cubic rocksalt (B1) AlN with calcium and tin substituting 4.17% and 4.17% of the cations, respectively, stress-free, one quasi-random Al44Ca2Sn2N48 cell by r2SCAN+rVV10 -> cell volume per cation 17.26 Å^3
180° ferroelectric domain wall parallel to (100) in the polar orthorhombic (Pca2_1) phase of ZrO2, with the tetragonal pattern kept and the polar layers shifted by half a cell, strained across the polar axis by 0% along a and -3% along b by PBEsol (remark: not checked against measurements; the functionals may have ended in unlike forms of the wall) -> domain wall energy 472.9 mJ/m²
copper dialuminide (space group I4/mcm), vacancy-mediated migration of Bi, on Al's site, paired with a vacancy of Al by RPBE on r2SCAN geometries (remark: the same calculation in r2SCAN missed its lab check; an upper bound) -> diffusion activation energy at constant vacancy concentration 0.39 eV
single Ti adatom on a free-standing MoS2 (2H) monolayer at 2% biaxial compression by r2SCAN+rVV10 with spin–orbit coupling (remark: such values missed their lab check) -> charge-state transition level (2+/+) referenced to the VBM -0.01 eV, charge-state transition level (2+/+) under the CBM 1.93 eV, Fermi-level position of the +2/+1 charge-state transition, with the vacuum level as zero -6.04 eV
nitrided SiO2 on Si0.75Ge0.25(110) strained to the Si lattice constant, O atom (bonded to 2 Si at 1.61 to 1.64 Å with an angle of 159°; 3.1 Å from the defect's centre; 0.7 Å into the amorphous SiO2 from the interface) at a Si dangling bond (backed by two Si and one Ge) (charge 0; spin moment 1 μB; 0.7 Å into the Si0.75Ge0.25 from the interface) in a stack by PBEsol ΔSCF on HSE06 geometries (remark: atoms' shifts narrowly missed their lab check; one small model of the interface) -> initial-state (IS) core-level shift ΔE_IS of O 1s, with the mean binding energy inside the defect-free amorphous SiO2 taken as zero 0.06 eV, core-hole relaxation contribution to the O 1s chemical shift vs. the defect-free a-SiO2 interior average -1.02 eV
titanium digermanide (space group Fddd), cleavage fracture on (001) planes, C54 structure, axes b < a < c, cut between atomic planes 2.19 Å apart, with Ti and Ge outermost on both sides by PBEsol on rescaled r2SCAN geometries (remark: not checked against measurements) -> unrelaxed cleavage energy (total for both faces) 3.64 J/m2, rigid-block cohesive strength estimated at the separation of maximum traction in r2SCAN 29.0 GPa
gaseous S(OiPr)2, name: diisopropoxosulfur by r2SCAN-D4//ωB97X-D3(BJ) (remark: not checked against measurements) -> IP_vert 8.05 eV, AIE 7.39 eV, EA (adiabatic) 0.43 eV, VDE (anion) 2.38 eV
a regular O atom near the interface of amorphous Al2O3 on SnO(001), 1.5 Å into the amorphous Al2O3 from interface 2, total charge +1, reaction: O-H → H on another O, sought towards the channel's middle by HSE06+D3(BJ) + transition-state theory with a kT/h prefactor (remark: one path at one site in one model; not checked against measurements) -> log10 k_f (k_f in s⁻¹, ZPE-corrected) at 125 °C -5.9, log10 k_f (k_f in s⁻¹, ZPE-corrected) at 400 °C 2.0, log10(k_reverse [s⁻¹]) at 125 °C, incl. ZPE -8.2, log10(k_reverse [s⁻¹]) at 400 °C, incl. ZPE 0.7
reaction Ni(Me-amd)2* → Ni(Me-amd)* + Me-amd* on Ni/Si-terminated NiSi(111) precovered with 5.2 Cl per nm², 1.54 nm² cell, Me-amd: N,N'-dimethylacetamidinate by rev-vdW-DF2 (remark: this method missed its lab check on clean surfaces' barriers; the layer rearranges into a higher form than its reference, and a lower one may exist; the saddle has no imaginary mode on a rigid slab; the surface itself rearranges; the search may have missed a lower arrangement of the layer) -> E_TS − E_IS, with the adsorbed reactant as initial state 0.11 eV
2H-aluminium nitride, Fe_Al defect, charge -1, spin 2, about Cs symmetry, nucleus: Al with 4 N at 1.84 to 1.91 Å, 3.1 Å from the atom with the most spin, mean of 2 alike by PBEsol on HSE06 geometries (remark: not a gapped ground state in this method) -> ²⁷Al nuclear quadrupole coupling constant (NQCC) -4.13 MHz, ∫(ρ↑ − ρ↓) dV over the atom's Voronoi cell 0.013 electrons
ferroelectric orthorhombic hafnium(IV) oxide, (Vac_O + Mg_Hf) complex, charge -1, spin 1/2, on the O site with 3 Hf at a mean 2.10 Å, about C1 symmetry, nucleus: O with 3 Hf at 2.06 to 2.15 Å and 1 Mg at 2.47 Å, 4.18 Å from the atom with the most spin by PBEsol on HSE06 geometries (remark: the electron may be partly the host's own) -> ¹⁷O Fermi contact term -15.2 MHz, ¹⁷O anisotropic HFCC A_aniso (A∥ = A_iso + 2A_aniso) -1.49 MHz, ¹⁷O quadrupolar coupling constant C_Q -1.25 MHz, ∫(ρ↑ − ρ↓) dV over the atom's Voronoi cell 0.026 electrons
H-Si(100) surface (2×1, 1 H on each dimer atom), etch step (*Si)2(*SiH)Si• + CH3F(g) → (*Si)2(*SiH)SiF + CH3(g) (the dangling bond taking F from CH3F), 1.18 nm² cell by RPBE//r2SCAN+rVV10 (remark: r2SCAN+rVV10 missed its lab check on barriers; semilocal DFT tends to lower or remove radicals' barriers) -> activation barrier relative to the adsorbed reactants 0.72 eV, transition state energy E_TS referenced to the free reactants 0.89 eV, backward barrier from the surface-bound products 1.54 eV, overall activation barrier including desorption (largest uphill energy difference from any state to a later one) 0.89 eV